(101) surface of α-cristobalite SiO2 with 4.9 OCH3 groups per nm², band of the rock of CH3 bonded to O (16 modes per cell), supercell cross-section 1.6 nm² by rev-vdW-DF2 (remark: such values missed their lab check in r2SCAN+rVV10) -> intensity-weighted mean harmonic frequency 1176 cm⁻¹